Calculated properties

FePdNi (#107) was studied in MACE-MPA-0 (machine-learned potential), where its average volume per atom equals 13 Å³ per atom.
Within SCAN, Mn6BSi2 (#189) (ferromagnetic configuration) is found to have an average volume per atom of 12 Å³ per atom.
Within HSE06, Mg2ZnSn3O6 (#8) is found to have an average volume per atom of 17 Å³ per atom.
Within PBEsol, RbTlAg2Te2 (#58) (P2/m site ordering, fraction of unlike pairs = 75%) is found to have an average volume per atom of 31 Å³ per atom.
In2Ga5PSb6 (#160) (at 1.5 GPa) was studied in PBEsol, where its average volume per atom equals 28 Å³ per atom.
Within HSE06, In5AlP4As2 (#156) (+1% equibiaxial strain in (11-20)) is found to have an average volume per atom of 26 Å³ per atom.
Within PBEsol, Cd2BiPS6 (#36) is found to have an average volume per atom of 23 Å³ per atom.
Within HSE06, HfMoZr4N6 (#6) (ε_[001] = -1.2%, uniaxial) is found to have an average volume per atom of 11 Å³ per atom.